Computed values

GaGe2V5 [I4/mcm], (101) surface plane, slab thickness = 4.3 Å / r²SCAN / average DOS within approximately ±0.2 eV of the Fermi level: 0.949 states/eV per atom
As2SSc3 [P-3m1], (10-10) surface plane, slab thickness = 13.1 Å / r2SCAN+D3(BJ) / E_vac − EF: 3.93 eV
BaAs3 [P21/c], (001) surface, 8.5 Å film / r²SCAN / surface energy γ: 0.53 J/m^2
GeLaNPd [P4/nmm] / EV93 / calculated band gap: 0.00 eV
B5N3P2 [Imm2], neutral boron vacancy (V_B) (next to 3 N), 70-atom cell, chemical potentials of the pure elements / PBEsol (remark: doubtful: the cell isn't fully relaxed) / formation energy E_f: 2.27 eV
Pb3Se4Sn, (110)-oriented film, ≈12-Å-thick layer, film plane {100} in the underlying cubic frame, outermost Sn exchanged for Zn / HSE06 / calculated Eg (direct): 1.072 eV
In3N8Sc4Y [C2/m], neutral nitrogen vacancy (V_N) (next to 2 In and 4 Sc), 32-atom cell, chemical potentials of the pure elements / SevenNet-l3i5+D3(BJ) (machine-learned potential) / formation energy E_f: 2.57 eV
alpha-manganese(IV) oxide, (110) surface plane, slab thickness = 13.7 Å / r²SCAN (remark: not the ground state) / electron affinity (EA): 7.11 eV [experiment: MnO2 (β, P42/mnm): electron affinity = 5.29 eV (pyrolytic, high vacuum after heat treatment)]